bare RuAl(110), ordered monolayer of the sulfonic acid C6H6O3S (R-SO3H → RSO3* + ½ H2, R = phenyl), 3.19 molecules per nm², 2 per cell | rev-vdW-DF2 (remark: not checked against measurements; r2SCAN+rVV10's magnetism here may be an artefact) | φ (uncoated substrate) 4.95 eV
missing nitrogen atom with 2 added fluorine atoms near the interface of SiO$_{2}$ with the polar faces of Al$_{0.25}$Ga$_{0.75}$N, within Al$_{0.25}$Ga$_{0.75}$N at 1.3 Å from interface 1, formed by SiO$_{2}$ and the metal-polar (0001) surface of Al$_{0.25}$Ga$_{0.75}$N | HSE (remark: one site in one model; shallow levels aren't counted; includes a wider rearrangement of the stack; the defect moves or rebonds away from this site; its depth differs with its charge) | equilibrium charge state with E$_{F}$ = E$_{VBM}$ of Al$_{0.25}$Ga$_{0.75}$N 1 e | thermodynamically stable charge state at E$_{F}$ = E$_{CBM}$ in Al$_{0.25}$Ga$_{0.75}$N -1 e
surface reaction SiH$_{4}$* → SiH$_{3}$* + H* over Ir(211) in the presence of 1.6 adsorbed acac groups per nm², 1.82 nm² cell, acac: acetylacetonate | r2SCAN+rVV10//rev-vdW-DF2 (remark: the same calculation in rev-vdW-DF2 missed its lab check on clean surfaces' barriers; the layer rearranges into a lower form than its reference; it may split as it lands; the layer has a lower arrangement that the search missed; counts from the reactant's rearranged layer; the search may have missed a lower arrangement of the layer; the saddle is mainly another motion than the bond's breaking; further bonds break past the saddle) | activation energy from the adsorbed reactant 0.33 eV
SiH$_{3}$SiH$_{2}$SiH$_{2}$ adsorbed on the Br-precovered (6.5 nm⁻²), Si-terminated (112) surface of tetragonal MoSi$_{2}$, supercell area of 1.24 nm² | RPBE//rev-vdW-DF2 (remark: the same calculation in rev-vdW-DF2 missed its lab check on clean surfaces; the surface itself rearranges; the layer rearranges into a higher form than its reference, and a lower one may exist; the layer has a lower arrangement that the search missed) | formation energy relative to SiH$_{4}$(g) and H$_{2}$(g) 1.25 eV | coverage-induced change in adsorption energy from the clean surface (positive if weaker) 1.44 eV
amorphous In-Ga-Zn oxide (In:Ga:Zn = 1:4:1), In atom (bonded to 5 O; to 6 O without the defect; 2.72 Å from the defect) at an O vacancy holding one H (charge +1; as H on metal; the missing O was bonded to 1 In, 1 Ga and 1 Zn; nearest metals Ga at 2.1 Å, Zn at 2.1 Å, In at 2.7 Å, Ga at 2.7 Å and Zn at 3.1 Å) | r²SCAN (remark: such values missed their lab check, which had only other elements; a learned potential made the glass) | ¹¹⁵In C_Q 208 MHz | EFG asymmetry parameter η 0.48
the aqueous cleavage of the Si-O bond of Si(OH)3-OSi(OH)3 (a cluster model of SiO2) by acid hydrolysis with H3O⁺, 6 further explicit waters, etchant at 1 mol/L, associative path | PBE0-D3(BJ)/SMD//B3LYP-D4 (remark: this method missed its lab check; in ωB97M-V/SMD it lies below a neighboring minimum, so is no barrier from that side; probably too high, as the hydronium must stay beside the bond) | first transition-state free energy referenced to the reactants at infinite separation (silicon–oxygen bond formation, 25 °C) 58.1 kJ/mol
aqueous cleavage of the Si-O bond of Si(OH)3-OC2H5 (a cluster model of deposited SiO2) by water, in neat water with 3 additional explicit waters, associative route | ωB97M-V/C-PCM//B3LYP-D4 (remark: this method missed its lab check; in ωB97M-V/SMD it lies below a neighboring minimum, so is no barrier from that side) | Gibbs free energy of TS2 (2 H transfers) relative to the separated reactants at 25 °C 96.7 kJ/mol | free energy of the third transition state (2 hydrogen transfers) relative to the isolated reactants at 25 °C 99.7 kJ/mol | ΔG(isolated reactants → Si–O cleavage TS4) at 25 °C 54.6 kJ/mol
gas-phase dissociation SiMe3(tBu) → SiMe3 + tBu | CCSD(T)//ωB97X-D3(BJ) (remark: not checked against measurements) | bond cleavage energy at 0 K 3.60 eV
vapor-phase ligand metathesis of MoO$_{2}$Br$_{2}$ with SiCl(CH$_{3}$)$_{3}$ giving MoO$_{2}$BrCl and SiBr(CH$_{3}$)$_{3}$ | PW6B95-D3(BJ)//ωB97X-D3(BJ) (remark: not checked against measurements) | 298 K activation enthalpy for the singlet channel measured from the separated-reactant asymptote 99.6 kJ/mol
(111) face of bare platinum, ordered monolayer of the alkyne C20H38 (R-C≡CH → RCC* + ½ H2, R = octadecyl), coverage 4.28 molecules nm⁻², 2 per surface cell | r2SCAN+rVV10 on rev-vdW-DF2 geometries (remark: not checked against measurements; includes a rearrangement of the surface) | energy of reaction per attached molecule starting from the unfunctionalised substrate and the gas (negative if downhill) -2.98 eV
In-Ga-Zn oxide (amorphous, 1:2:1 metal atomic ratio), O atom (bonded to 1 In, 1 Ga and 1 Zn at 1.81 to 2.19 Å), quenched structure 7, no defects | LAK on r2SCAN geometries (remark: such values missed their lab check; a learned potential made the glass) | ¹⁷O quadrupole coupling constant (C_Q) 4.92 MHz
beta-Si$_{3}$N$_{4}$, aluminum–carbon defect pair (Al$_\text{Si}$–C$_\text{Si}$), total magnetic moment 0 μB for q = -1 and 1 μB for q = -2 | r²SCAN (remark: the pair isn't bound at some charges; from an extrapolated curve; such values missed their lab check) | Franck–Condon shift d$_{FC}$ in charge state -2, from the geometry of charge state -1 2.09 eV | Huang-Rhys parameter for charge state -2, from the relaxed geometry of charge state -1 48